First-principles data

At the r2SCAN level, interstitial C at the asymmetric 52.2° grain boundary (3 -4 0)/(2 -11 10) (Σ75) in CsCl-type NiAl (site ranked 98 of 108 from the most stable by a learned potential, 0.81 solute atoms per nm²) (remark: not checked against measurements; may depend on the cell's size) shows an impurity segregation energy measured from its most stable position in bulk NiAl (negative if trapped) of -0.01 eV.